Simulation summary

Task: estimate the r2SCAN meta-GGA result for ordered Mo0.75W0.25O3 (Pm, No. 6) (remark: doubtful: the cell and its end members may not have kept one structure).
Answer: energy of mixing from WO3 and MoO3 in the Pbcm structure 2.506 meV/atom